Calculated properties

DFT (r2SCAN) gives K<sub>2</sub>MnCl<sub>4</sub>Br<sub>2</sub> (space group No. 139) (-1.2% uniaxial strain along [001]) a net magnetization of 0.33 μB per atom. DFT (r2SCAN) gives TiCo<sub>2</sub> (space group No. 65) (remark: doubtful: it includes the strain energy of another functional's geometry) a formation energy from the elements of -0.19 eV per atom. DFT-PBEsol gives ScPt<sub>6</sub>Ag (space group No. 123) a calculated bandgap of 0.00 eV. DFT (r2SCAN) predicts that Y3Ni2Zn3 (space group P-62m) has a V/N of 19.5 Å³/atom.